Relaxed structures from a DFT study of C on Si's site near the interface of SiO2 on the polar faces of 4H-SiC

They can include metastable forms and reference structures, such as a clean host or a free molecule. Learned potentials proposed many of the starting structures, and made any amorphous part.

A periodic cell (C92H8O63Si119), relaxed in r2SCAN:
282
Lattice="11.0972 0 0 -0.4268 11.089 0 -0.8096 0.6209 25.9901" pbc="T T T"
C 4.042 4.625 0.508
C 4.915 1.626 0.648
C 3.174 7.628 0.63
C 1.87 2.379 0.744
C 9.983 3.014 0.73
C 6.157 6.841 0.705
C 8.268 9.02 0.708
C 10.841 0.101 0.76
C 7.935 0.976 0.775
C 7.018 3.868 0.754
C 0.937 5.338 0.758
C 9.238 6.054 0.791
C 0.181 8.286 0.824
C 5.296 9.801 0.802
C 2.304 10.562 0.764
Si 3.609 2.886 1.234
Si 2.758 5.858 1.17
Si 6.589 2.151 1.344
Si 0.553 3.552 1.324
Si 8.743 4.276 1.313
Si 5.733 5.105 1.289
Si 7.856 7.312 1.326
Si 4.882 8.073 1.345
Si 7.021 10.299 1.316
Si 1.438 0.658 1.377
Si 1.897 8.825 1.352
Si 9.971 9.506 1.383
Si 4.025 11.035 1.365
Si 9.617 1.355 1.473
Si -0.223 6.608 1.506
C 2.737 5.839 3.121
C 6.58 2.141 3.235
C 3.605 2.89 3.161
C 0.603 3.614 3.223
C 8.727 4.355 3.218
C 5.717 5.098 3.19
C 7.876 7.302 3.217
C 4.871 8.059 3.225
C 1.898 8.802 3.238
C 7.021 10.29 3.22
C 4.024 11.028 3.245
C 1.455 0.666 3.258
C 9.591 1.382 3.322
C -0.234 6.574 3.324
C 9.989 9.517 3.265
Si 5.298 3.375 3.841
Si 2.322 4.117 3.809
Si 7.432 5.578 3.839
Si 4.441 6.328 3.824
Si 6.585 8.554 3.844
Si 6.16 0.42 3.868
Si 3.171 1.171 3.857
Si 0.193 1.896 3.906
Si 8.29 2.628 3.871
Si 10.426 4.83 3.882
Si 1.494 7.071 3.865
Si 9.564 7.807 3.902
Si 3.601 9.301 3.872
Si 0.607 10.025 3.884
Si 8.716 10.751 3.904
C 5.297 3.373 5.743
C 2.325 4.119 5.727
C 7.43 5.587 5.738
C 4.439 6.333 5.729
C 6.579 8.551 5.742
C 6.156 0.409 5.76
C 3.17 1.165 5.761
C 0.188 1.896 5.787
C 8.283 2.629 5.761
C 10.427 4.841 5.764
C 1.482 7.068 5.755
C 9.568 7.803 5.779
C 3.596 9.296 5.766
C 0.608 10.024 5.779
C 8.712 10.75 5.785
Si 1.466 0.665 6.404
Si 9.565 1.393 6.384
Si 6.573 2.132 6.378
Si 3.597 2.886 6.386
Si 0.624 3.622 6.381
Si 8.713 4.353 6.372
Si 5.717 5.101 6.361
Si 2.749 5.834 6.386
Si -0.232 6.57 6.375
Si 7.85 7.315 6.371
Si 4.872 8.057 6.377
Si 1.895 8.794 6.397
Si 9.996 9.528 6.407
Si 7.003 10.269 6.4
Si 4.024 11.02 6.396
C 5.711 5.106 8.247
C 7.846 7.324 8.246
C 1.462 0.666 8.295
C 9.561 1.388 8.26
C 6.566 2.122 8.263
C 3.596 2.881 8.288
C 0.627 3.623 8.262
C 8.715 4.352 8.252
C 2.743 5.835 8.284
C -0.229 6.575 8.252
C 4.87 8.057 8.272
C 1.891 8.792 8.287
C 9.995 9.53 8.29
C 6.998 10.273 8.293
C 4.018 11.015 8.293
Si 6.977 3.853 8.845
Si 9.146 6.107 8.837
Si 7.858 0.913 8.922
Si 4.866 1.647 8.945
Si 1.893 2.397 8.931
Si 10.022 3.102 8.858
Si 4.018 4.603 8.925
Si 1.036 5.341 8.918
Si 6.147 6.824 8.898
Si 3.172 7.56 8.925
Si 0.181 8.295 8.91
Si 8.279 9.04 8.913
Si 5.292 9.778 8.93
Si 2.314 10.519 8.924
Si -0.682 11.262 8.916
C 10.031 3.09 10.721
C 6.965 3.843 10.698
C 9.143 6.113 10.687
C 7.858 0.917 10.835
C 1.888 2.404 10.839
C 4.019 4.604 10.834
C 1.032 5.337 10.829
C 6.146 6.824 10.797
C 3.173 7.562 10.832
C 0.173 8.29 10.802
C 8.275 9.039 10.809
C 5.289 9.778 10.836
C 2.307 10.519 10.813
C -0.688 11.269 10.809
C 4.861 1.645 10.876
Si 8.712 4.349 11.119
Si 1.452 0.67 11.422
Si 5.751 5.087 11.405
Si -0.278 6.556 11.412
Si 7.862 7.293 11.404
Si 1.876 8.794 11.432
Si 9.993 9.537 11.411
Si 9.566 1.42 11.465
Si 6.586 2.158 11.463
Si 3.581 2.896 11.512
Si 0.584 3.616 11.468
Si 2.744 5.838 11.468
Si 4.881 8.054 11.478
Si 7 10.274 11.456
Si 4.001 10.993 11.491
C 8.716 4.332 12.843
C 1.453 0.671 13.28
C 5.793 5.074 13.287
C -0.308 6.528 13.315
C 7.878 7.265 13.302
C 1.855 8.791 13.307
C 9.993 9.552 13.282
C 6.997 10.274 13.347
C 9.561 1.446 13.446
C 6.597 2.17 13.398
C 0.542 3.619 13.423
C 2.76 5.852 13.376
C 4.896 8.048 13.423
C 3.995 10.974 13.414
C 3.559 2.914 13.478
Si 7.613 5.432 13.819
Si 8.332 2.873 13.901
Si 10.173 4.787 13.871
Si 4.53 6.291 13.942
Si 1.398 7.067 13.913
Si 9.573 7.809 13.868
Si 0.594 10.039 13.902
Si 6.143 0.423 13.982
Si 3.139 1.14 13.98
Si 0.201 1.868 14.009
Si 5.324 3.406 13.98
Si 6.639 8.521 13.983
Si 3.532 9.21 14.048
Si 8.706 10.771 13.951
Si 2.221 4.189 14.061
C 8.697 4.4 15.17
H 1.237 7.144 15.36
O 9.515 7.942 15.5
O 0.644 10.206 15.55
O 6.017 0.436 15.598
O 2.929 1.02 15.613
O 5.485 3.615 15.613
O 4.76 6.153 15.573
O 6.964 8.558 15.618
O 8.711 10.513 15.585
O 0.401 1.655 15.671
O 1.956 4.474 15.678
O 3.298 8.935 15.666
Si 1.501 0.54 16.239
Si 8.463 9.002 16.154
H 8.677 4.44 16.256
Si 5.151 4.902 16.541
H 10.347 1.742 17.117
Si 2.362 5.121 17.118
O 2.413 6.738 17.112
Si 3.048 8.235 17.124
Si 6.171 0.75 17.162
O 7.394 1.792 17.329
O 3.841 4.549 17.422
O 6.236 5.274 17.674
O 8.728 8.943 17.723
O 4.829 1.451 17.764
O 4.51 8.169 17.796
O 1.182 11.495 17.842
O 6.038 10.405 17.874
O 9.958 1.506 17.97
O 2.054 9.094 18.075
O 1.461 4.582 18.35
Si 8.551 2.135 18.409
O 8.681 3.752 18.569
Si 5.542 9.064 18.645
O 8.908 6.458 18.716
Si 1.437 10.312 18.949
Si 8.353 7.965 18.952
O 6.743 8.065 19.059
Si 4.502 2.214 19.164
O 2.94 2.606 19.314
Si 5.836 5.034 19.271
O 5.443 3.477 19.427
Si 8.653 5.064 19.525
Si 1.82 3.704 19.682
H 4.778 5.927 19.73
O 0.025 9.99 19.662
O 8.089 1.403 19.779
O 4.807 9.549 19.985
O 0.46 3.007 20.216
O 7.174 5.236 20.156
O 2.455 10.654 20.181
O 4.915 1.157 20.306
O 9.017 8.552 20.293
O 9.749 4.873 20.691
Si 4.01 10.757 20.678
Si 10.041 9.678 20.819
O 2.358 4.658 20.914
Si 8.603 1.137 21.284
Si -0.592 3.586 21.332
O 9.198 10.959 21.315
O 9.458 2.441 21.712
O 0.902 6.636 21.822
O -0.283 9.015 22.096
O 7.292 0.881 22.214
Si 1.567 5.197 22.228
O 4.454 10.648 22.23
O 0.349 4.158 22.545
Si 0.23 7.694 22.814
Si 5.571 11.484 23.076
O 9.962 6.971 23.532
O 2.454 5.49 23.553
O 5.177 1.524 23.857
O 1.229 7.97 24.033
O 8.252 4.334 24.082
O 4.092 3.695 24.217
O 9.712 2.021 24.302
O 5.02 6.003 24.299
O 6.736 8.183 24.335
O 3.993 8.254 24.281
O 8.692 10.36 24.338
O 6.104 10.562 24.279
O -0.025 11.22 24.344
O 2.574 1.616 24.38
O 2.411 10.167 24.355
Si 3.649 5.163 24.612
C 9.859 6.546 24.744
Si 4.048 2.202 24.756
Si 5.335 7.499 24.828
Si 2.506 8.619 24.787
Si 7.303 9.663 24.842
Si 8.623 3.11 24.938
Si 1.472 11.34 24.912
Si 9.598 11.644 24.879
O -0.178 6.001 25.258
O 8.741 6.824 25.313
O 7.425 1.937 25.373
H 0.99 2.984 25.637
H 6.265 4.466 25.646
H -0.647 8.887 25.719
H 4.483 10.443 25.7

A periodic cell (C92H8O63Si119, charge -2), relaxed in r2SCAN:
282
Lattice="11.0972 0 0 -0.4268 11.089 0 -0.8096 0.6209 25.9901" pbc="T T T"
C 4.049 4.618 0.539
C 4.916 1.614 0.654
C 1.872 2.368 0.74
C 9.965 3.005 0.691
C 9.227 6.051 0.748
C 6.157 6.829 0.717
C 3.172 7.611 0.673
C 8.263 9.002 0.714
C 10.835 0.099 0.766
C 7.931 0.923 0.837
C 7.012 3.85 0.763
C 1.048 5.329 0.817
C 0.185 8.278 0.824
C 5.296 9.781 0.827
C 2.3 10.551 0.776
Si 3.601 2.886 1.232
Si 0.582 3.643 1.232
Si 2.705 5.823 1.201
Si 6.593 2.136 1.345
Si 8.75 4.281 1.274
Si 5.731 5.089 1.293
Si 7.873 7.284 1.337
Si 1.435 0.663 1.373
Si -0.144 6.517 1.392
Si 4.872 8.05 1.359
Si 1.888 8.805 1.358
Si 9.982 9.486 1.371
Si 7.02 10.265 1.353
Si 4.021 11.023 1.364
Si 9.622 1.363 1.474
C 6.588 2.131 3.247
C 3.611 2.883 3.17
C 0.605 3.59 3.22
C 8.74 4.352 3.209
C 5.733 5.092 3.208
C 2.789 5.842 3.188
C 7.879 7.298 3.235
C 4.883 8.051 3.249
C 1.461 0.658 3.266
C 9.603 1.38 3.334
C -0.233 6.573 3.291
C 1.903 8.794 3.253
C 9.994 9.513 3.268
C 7.026 10.272 3.252
C 4.03 11.021 3.255
Si 5.304 3.371 3.837
Si 2.319 4.12 3.795
Si 10.45 4.831 3.848
Si 7.45 5.569 3.832
Si 4.457 6.32 3.849
Si 1.495 7.049 3.848
Si 6.167 0.412 3.869
Si 3.175 1.168 3.851
Si 0.205 1.903 3.899
Si 8.305 2.631 3.859
Si 9.587 7.787 3.88
Si 6.594 8.54 3.856
Si 3.606 9.289 3.871
Si 0.613 10.017 3.876
Si 8.728 10.747 3.899
C 2.336 4.112 5.737
C 7.446 5.582 5.747
C 6.166 0.406 5.771
C 3.18 1.161 5.769
C 0.199 1.888 5.798
C 8.295 2.627 5.765
C 5.308 3.37 5.754
C 10.44 4.838 5.761
C 4.465 6.332 5.762
C 1.49 7.064 5.762
C 9.579 7.801 5.782
C 6.591 8.546 5.762
C 3.608 9.291 5.778
C 0.618 10.02 5.785
C 8.723 10.748 5.792
Si 1.475 0.661 6.399
Si 9.578 1.391 6.377
Si 6.586 2.131 6.372
Si 3.606 2.885 6.38
Si 0.635 3.62 6.369
Si 8.731 4.352 6.363
Si 5.735 5.099 6.364
Si 2.761 5.831 6.376
Si -0.221 6.566 6.361
Si 7.867 7.312 6.366
Si 4.886 8.053 6.384
Si 1.903 8.787 6.389
Si 10.006 9.522 6.399
Si 7.015 10.266 6.397
Si 4.033 11.016 6.393
C 1.475 0.665 8.303
C 9.573 1.388 8.267
C 6.581 2.122 8.27
C 3.61 2.88 8.295
C 0.64 3.623 8.267
C 8.73 4.351 8.259
C 5.729 5.103 8.26
C 2.757 5.835 8.292
C -0.217 6.575 8.256
C 7.861 7.323 8.255
C 4.884 8.059 8.288
C 1.903 8.791 8.293
C 10.008 9.529 8.297
C 7.012 10.273 8.302
C 4.031 11.015 8.302
Si 6.993 3.852 8.846
Si 9.161 6.106 8.835
Si 7.872 0.913 8.919
Si 4.88 1.648 8.941
Si 1.906 2.397 8.925
Si 10.036 3.102 8.855
Si 4.032 4.603 8.921
Si 1.049 5.341 8.912
Si 6.162 6.824 8.898
Si 3.184 7.56 8.923
Si 0.194 8.294 8.906
Si 8.294 9.039 8.911
Si 5.306 9.78 8.931
Si 2.327 10.518 8.921
Si -0.668 11.262 8.912
C 10.046 3.092 10.726
C 6.982 3.845 10.706
C 9.158 6.115 10.693
C 7.873 0.919 10.842
C 1.903 2.407 10.842
C 4.034 4.607 10.839
C 1.047 5.341 10.834
C 6.162 6.826 10.804
C 3.188 7.565 10.839
C 0.189 8.293 10.808
C 8.291 9.042 10.817
C 5.306 9.782 10.844
C 2.322 10.522 10.818
C -0.673 11.271 10.814
C 4.876 1.649 10.882
Si 8.729 4.351 11.119
Si 1.467 0.674 11.419
Si 5.767 5.089 11.403
Si -0.262 6.559 11.411
Si 7.878 7.296 11.404
Si 1.892 8.798 11.432
Si 10.009 9.54 11.411
Si 9.582 1.422 11.464
Si 6.601 2.161 11.464
Si 3.596 2.9 11.508
Si 0.6 3.62 11.465
Si 2.759 5.841 11.466
Si 4.897 8.058 11.476
Si 7.015 10.278 11.458
Si 4.017 10.997 11.489
C 8.733 4.337 12.847
C 1.47 0.678 13.281
C 5.809 5.08 13.29
C -0.29 6.533 13.32
C 7.895 7.27 13.308
C 1.873 8.798 13.314
C 10.011 9.558 13.288
C 6.613 2.176 13.406
C 0.559 3.627 13.425
C 2.777 5.859 13.378
C 4.913 8.055 13.425
C 7.013 10.28 13.356
C 4.013 10.981 13.415
C 9.577 1.45 13.453
C 3.577 2.923 13.479
Si 7.631 5.437 13.821
Si 8.35 2.877 13.904
Si 10.19 4.792 13.872
Si 4.547 6.299 13.941
Si 1.416 7.074 13.915
Si 9.591 7.815 13.871
Si 0.612 10.048 13.905
Si 6.157 0.43 13.989
Si 3.157 1.149 13.973
Si 0.218 1.877 14.007
Si 5.341 3.414 13.983
Si 6.655 8.525 13.986
Si 3.552 9.219 14.048
Si 8.723 10.775 13.957
Si 2.239 4.198 14.061
C 8.714 4.405 15.174
H 1.257 7.151 15.362
O 9.532 7.945 15.505
O 6.018 0.444 15.606
O 2.952 1.037 15.606
O 5.5 3.629 15.618
O 4.782 6.167 15.573
O 6.98 8.56 15.623
O 0.665 10.224 15.554
O 8.727 10.513 15.592
O 0.422 1.673 15.67
O 1.976 4.494 15.678
O 3.332 8.954 15.67
Si 1.525 0.562 16.235
Si 8.477 9.002 16.163
H 8.694 4.446 16.26
Si 5.171 4.918 16.545
H 10.352 1.777 17.123
Si 2.382 5.146 17.117
O 2.447 6.763 17.11
Si 3.082 8.26 17.132
Si 6.169 0.77 17.171
O 7.392 1.813 17.324
O 3.859 4.568 17.422
O 6.252 5.3 17.677
O 8.742 8.938 17.729
O 1.655 0.447 17.833
O 4.827 1.471 17.771
O 4.541 8.191 17.814
O 6.047 10.428 17.885
O 9.949 1.513 17.96
O 2.084 9.127 18.067
O 1.471 4.62 18.339
Si 8.545 2.141 18.417
O 8.676 3.759 18.578
O 8.917 6.459 18.728
Si 5.563 9.092 18.675
Si 1.454 10.345 18.941
Si 8.386 7.974 18.98
O 6.774 8.107 19.099
Si 4.509 2.244 19.175
O 2.965 2.687 19.34
Si 5.859 5.048 19.277
O 5.485 3.486 19.41
Si 8.671 5.066 19.547
O 0.016 10.045 19.59
Si 1.817 3.768 19.699
H 4.788 5.929 19.733
O 8.075 1.389 19.767
O 4.81 9.581 20
O 0.465 3.011 20.162
O 7.188 5.258 20.166
O 2.459 10.681 20.179
O 4.911 1.181 20.309
O 9.094 8.542 20.3
O 9.764 4.853 20.702
Si 4.007 10.786 20.704
Si -0.996 9.703 20.811
O 2.286 4.763 20.915
Si 8.594 1.119 21.28
Si -0.569 3.551 21.321
O 9.198 10.951 21.281
O 9.462 2.42 21.669
O 0.71 6.605 21.935
O -0.108 9.114 22.023
O 7.284 0.856 22.196
O 4.437 10.685 22.249
Si 1.491 5.222 22.287
O 0.393 4.042 22.528
Si 0.11 7.767 22.882
Si 5.572 11.505 23.107
O 9.713 7.475 23.51
O 2.427 5.514 23.567
O 5.202 1.577 23.856
O 7.741 4.042 24.032
O 1.151 7.922 24.094
O 4.002 3.688 24.216
O 9.666 2.033 24.272
O 4.987 5.988 24.31
O 3.927 8.214 24.302
O 6.643 8.216 24.289
O 8.662 10.378 24.335
O 6.085 10.571 24.292
O 2.6 1.557 24.369
O 10.029 5.44 24.406
C 9.49 6.499 24.436
O 2.346 10.111 24.362
O -0.05 11.256 24.351
Si 3.609 5.164 24.644
Si 4.041 2.201 24.765
Si 5.292 7.489 24.838
Si 2.44 8.567 24.83
Si 7.288 9.65 24.846
Si 8.504 3.051 24.924
Si 1.451 11.315 24.924
Si 9.562 11.666 24.885
O 8.589 6.997 25.295
O 7.476 1.749 25.436
H 1.011 2.967 25.632
H 6.267 4.438 25.649
H -0.635 8.872 25.719
H 4.491 10.416 25.724

A periodic cell (C92H8O63Si119, charge -1, net moment 1 μB), relaxed in r2SCAN:
282
Lattice="11.0972 0 0 -0.4268 11.089 0 -0.8096 0.6209 25.9901" pbc="T T T"
C 4.057 4.616 0.532
C 4.918 1.614 0.647
C 1.877 2.361 0.739
C 9.979 3.001 0.71
C 9.226 6.049 0.737
C 6.159 6.83 0.704
C 3.176 7.612 0.663
C 8.263 9.002 0.704
C 10.837 0.093 0.759
C 7.934 0.942 0.808
C 7.021 3.85 0.755
C 0.185 8.276 0.814
C 5.297 9.785 0.812
C 2.304 10.544 0.768
C 1.059 5.317 0.972
Si 3.61 2.878 1.234
Si 2.785 5.842 1.224
Si 6.593 2.138 1.344
Si 0.568 3.569 1.284
Si 8.752 4.277 1.281
Si 5.745 5.09 1.289
Si 7.866 7.291 1.331
Si 7.022 10.275 1.331
Si 1.438 0.649 1.371
Si -0.196 6.561 1.43
Si 4.883 8.058 1.351
Si 1.892 8.807 1.358
Si 9.975 9.488 1.37
Si 4.024 11.022 1.361
Si 9.62 1.351 1.473
C 6.587 2.132 3.24
C 3.612 2.88 3.167
C 0.609 3.592 3.228
C 8.738 4.349 3.207
C 5.732 5.091 3.2
C 2.78 5.838 3.179
C 7.878 7.297 3.226
C 4.882 8.051 3.238
C 1.902 8.792 3.247
C 7.026 10.277 3.234
C 4.029 11.019 3.248
C 1.461 0.655 3.26
C 9.6 1.375 3.328
C -0.235 6.569 3.296
C 9.993 9.509 3.262
Si 5.306 3.368 3.839
Si 2.327 4.11 3.81
Si 7.447 5.569 3.835
Si 4.464 6.322 3.848
Si 6.167 0.411 3.867
Si 3.176 1.163 3.854
Si 0.202 1.89 3.905
Si 8.301 2.627 3.862
Si 10.44 4.825 3.862
Si 1.495 7.056 3.857
Si 9.576 7.793 3.888
Si 6.593 8.544 3.851
Si 3.606 9.29 3.871
Si 0.611 10.016 3.879
Si 8.724 10.743 3.899
C 5.307 3.368 5.749
C 2.335 4.111 5.736
C 7.443 5.58 5.742
C 6.165 0.404 5.765
C 3.179 1.159 5.765
C 0.197 1.887 5.794
C 8.293 2.625 5.761
C 10.438 4.836 5.76
C 4.459 6.33 5.752
C 1.488 7.061 5.758
C 9.578 7.798 5.778
C 6.589 8.546 5.753
C 3.605 9.289 5.772
C 0.616 10.018 5.781
C 8.721 10.745 5.787
Si 1.475 0.659 6.402
Si 9.575 1.389 6.381
Si 6.584 2.128 6.375
Si 3.606 2.881 6.385
Si 0.633 3.617 6.377
Si 8.726 4.349 6.367
Si 5.732 5.096 6.365
Si 2.759 5.829 6.383
Si -0.223 6.564 6.369
Si 7.863 7.31 6.369
Si 4.883 8.053 6.383
Si 1.902 8.787 6.393
Si 10.005 9.521 6.403
Si 7.013 10.265 6.399
Si 4.032 11.014 6.395
C 1.472 0.663 8.3
C 9.571 1.385 8.263
C 6.578 2.12 8.267
C 3.608 2.878 8.292
C 0.637 3.621 8.265
C 8.727 4.349 8.255
C 5.725 5.102 8.255
C 2.754 5.833 8.289
C -0.219 6.572 8.254
C 7.858 7.321 8.251
C 4.882 8.056 8.282
C 1.901 8.789 8.29
C 10.005 9.527 8.293
C 7.009 10.271 8.297
C 4.029 11.013 8.298
Si 6.99 3.849 8.847
Si 9.157 6.105 8.837
Si 7.869 0.91 8.922
Si 4.878 1.646 8.944
Si 1.903 2.395 8.929
Si 10.033 3.1 8.857
Si 4.029 4.601 8.924
Si 1.046 5.339 8.916
Si 6.16 6.822 8.9
Si 3.182 7.558 8.925
Si 0.191 8.292 8.909
Si 8.29 9.037 8.913
Si 5.303 9.777 8.932
Si 2.325 10.516 8.923
Si -0.671 11.26 8.914
C 10.043 3.09 10.724
C 6.978 3.843 10.703
C 9.155 6.113 10.691
C 7.87 0.917 10.839
C 1.9 2.405 10.841
C 4.031 4.605 10.837
C 1.044 5.338 10.832
C 6.159 6.824 10.801
C 3.184 7.563 10.836
C 0.185 8.29 10.806
C 8.287 9.04 10.814
C 5.302 9.779 10.841
C 2.319 10.52 10.816
C -0.676 11.269 10.812
C 4.873 1.647 10.88
Si 8.725 4.349 11.12
Si 1.463 0.671 11.421
Si 5.764 5.087 11.405
Si -0.265 6.556 11.413
Si 7.874 7.294 11.406
Si 1.888 8.795 11.434
Si 10.005 9.538 11.413
Si 9.578 1.42 11.466
Si 6.598 2.159 11.466
Si 3.593 2.898 11.511
Si 0.596 3.617 11.468
Si 2.756 5.839 11.468
Si 4.894 8.055 11.478
Si 7.011 10.275 11.459
Si 4.013 10.994 11.491
C 8.729 4.335 12.846
C 1.466 0.676 13.28
C 5.806 5.077 13.289
C -0.294 6.531 13.319
C 7.891 7.268 13.307
C 1.868 8.795 13.312
C 10.007 9.556 13.286
C 9.574 1.448 13.45
C 6.609 2.174 13.404
C 0.555 3.624 13.425
C 2.773 5.856 13.378
C 4.91 8.052 13.424
C 7.009 10.278 13.354
C 4.008 10.978 13.413
C 3.572 2.92 13.479
Si 7.626 5.435 13.821
Si 8.345 2.875 13.904
Si 10.186 4.79 13.873
Si 4.543 6.296 13.942
Si 1.411 7.071 13.916
Si 9.586 7.813 13.872
Si 0.608 10.045 13.906
Si 6.153 0.427 13.989
Si 3.153 1.146 13.975
Si 0.215 1.873 14.008
Si 5.337 3.411 13.983
Si 6.652 8.524 13.987
Si 3.548 9.215 14.049
Si 8.719 10.774 13.955
Si 2.234 4.195 14.064
C 8.71 4.403 15.173
H 1.253 7.149 15.363
O 9.528 7.945 15.504
O 6.011 0.445 15.605
O 2.948 1.033 15.606
O 5.496 3.624 15.617
O 4.775 6.162 15.573
O 6.977 8.561 15.622
O 0.661 10.22 15.553
O 8.724 10.515 15.589
O 0.417 1.669 15.67
O 1.969 4.489 15.681
O 3.324 8.947 15.669
Si 1.52 0.558 16.236
Si 8.475 9.004 16.162
H 8.69 4.444 16.259
Si 5.165 4.912 16.545
H 10.352 1.772 17.122
Si 2.377 5.139 17.122
O 2.44 6.757 17.113
Si 3.075 8.254 17.131
Si 6.167 0.769 17.169
O 7.389 1.813 17.32
O 3.854 4.559 17.423
O 6.246 5.294 17.676
O 8.741 8.946 17.729
O 1.647 0.441 17.835
O 4.825 1.468 17.778
O 4.535 8.188 17.811
O 6.045 10.426 17.883
O 9.949 1.518 17.962
O 2.078 9.121 18.069
Si 8.543 2.147 18.408
O 1.472 4.614 18.352
O 8.675 3.764 18.571
O 8.916 6.465 18.721
Si 5.56 9.088 18.667
Si 1.454 10.34 18.941
Si 8.38 7.978 18.973
O 6.769 8.102 19.091
Si 4.509 2.24 19.181
Si 5.852 5.047 19.276
O 2.962 2.676 19.353
O 5.479 3.486 19.42
Si 8.664 5.072 19.536
O 0.02 10.039 19.605
Si 1.817 3.758 19.708
H 4.782 5.929 19.732
O 8.072 1.402 19.765
O 4.813 9.576 19.997
O 0.465 3.014 20.192
O 7.184 5.26 20.162
O 2.46 10.675 20.181
O 4.913 1.179 20.319
O 9.081 8.548 20.3
O 9.757 4.865 20.695
Si 4.009 10.779 20.698
Si 10.086 9.707 20.807
O 2.29 4.746 20.934
Si 8.593 1.131 21.272
Si -0.585 3.568 21.326
O 9.195 10.962 21.282
O 9.451 2.433 21.683
O 0.745 6.628 21.924
O -0.15 9.114 22.046
O 7.287 0.867 22.198
O 4.442 10.671 22.247
Si 1.491 5.227 22.285
O 0.352 4.091 22.549
Si 0.104 7.761 22.87
Si 5.57 11.506 23.091
O 9.701 7.384 23.483
O 2.418 5.521 23.58
O 5.193 1.579 23.838
O 7.96 4.189 24.052
O 1.112 7.931 24.118
O 4.005 3.689 24.214
O 9.685 2.026 24.284
O 5.002 5.98 24.304
O 3.914 8.189 24.288
O 6.636 8.23 24.276
O 8.666 10.371 24.331
O 6.089 10.599 24.302
O -0.043 11.234 24.347
O 2.593 1.56 24.37
O 2.358 10.108 24.355
C 9.584 6.541 24.523
Si 3.617 5.167 24.628
O -0.744 5.638 24.724
Si 4.04 2.198 24.754
Si 5.294 7.488 24.821
Si 2.434 8.563 24.813
Si 7.281 9.658 24.834
Si 8.557 3.078 24.928
Si 1.457 11.308 24.914
Si 9.573 11.653 24.876
O 8.559 6.947 25.275
O 7.444 1.841 25.408
H 1.005 2.965 25.631
H 6.27 4.447 25.643
H -0.637 8.876 25.709
H 4.485 10.42 25.71
